DFT results

Crystal, System, Theory, Result
HCOO adsorbed on Rh(111) precovered with 3.0 PF3 per nm², 1.01 nm² cell, rev-vdW-DF2, net Bader charge of the adsorbate -0.51 e; work function shift upon adsorption -0.25 eV; highest unscaled harmonic adsorbate frequency ω_max 2952 cm⁻¹
CF3C(O)2CC(CF3)O adsorbed on the Ir (100) facet, -, rev-vdW-DF2, net Bader charge of the adsorbate -1.60 e; ΔΦ (after minus before adsorption) at one adsorbate per 1.86 nm² 0.25 eV; highest unscaled harmonic adsorbate frequency ω_max 1331 cm⁻¹